## triclinic Al3V(OH)12 in P1
r2SCAN+rVV10 results
cell volume per atom: 6.8 Å³/atom

## tetragonal BaFe2P4 in I4/mmm
r²SCAN results
remark: the magnetic order is undecided
maximum on-site magnetic moment: 1.47 Bohr magnetons
μ_0M_s: 0.00 T
magnitude of the spin polarisation of the Fermi-level density of states: 0.0 %
min(E_non-FM) − E_FM: -3 meV per magnetic atom